{"compound": "γ-In₂Se₃", "space_group": "P6₁, hexagonal", "method": "r²SCAN+rVV10", "vib. free energy (50 K) [meV atom⁻¹]": 23, "vib. free energy (100 K) [meV atom⁻¹]": 17, "vib. free energy (200 K) [meV atom⁻¹]": -9, "vib. free energy (298 K) [meV atom⁻¹]": -47, "vib. free energy (600 K) [meV atom⁻¹]": -205, "vib. free energy (1000 K) [meV atom⁻¹]": -475}
{"compound": "ZnSr₂S₃", "space_group": "Pnma, orthorhombic", "method": "DFT (r2SCAN)", "vib. free energy (50 K) [meV atom⁻¹]": 31, "vib. free energy (100 K) [meV atom⁻¹]": 28, "vib. free energy (200 K) [meV atom⁻¹]": 9, "vib. free energy (298 K) [meV atom⁻¹]": -21, "vib. free energy (600 K) [meV atom⁻¹]": -154, "vib. free energy (1000 K) [meV atom⁻¹]": -390}
{"compound": "MnHC₂O₃", "space_group": "P2₁/c, monoclinic", "method": "DFT (r2SCAN)", "vib. free energy (50 K) [meV atom⁻¹]": 133, "vib. free energy (100 K) [meV atom⁻¹]": 131, "vib. free energy (200 K) [meV atom⁻¹]": 124, "vib. free energy (298 K) [meV atom⁻¹]": 110, "vib. free energy (600 K) [meV atom⁻¹]": 42, "vib. free energy (1000 K) [meV atom⁻¹]": -96}
{"compound": "IrScFeO₆", "space_group": "P3̄1c, trigonal", "method": "r²SCAN+U", "vib. free energy (50 K) [meV atom⁻¹]": 69, "vib. free energy (100 K) [meV atom⁻¹]": 68, "vib. free energy (200 K) [meV atom⁻¹]": 60, "vib. free energy (298 K) [meV atom⁻¹]": 46, "vib. free energy (600 K) [meV atom⁻¹]": -34, "vib. free energy (1000 K) [meV atom⁻¹]": -196}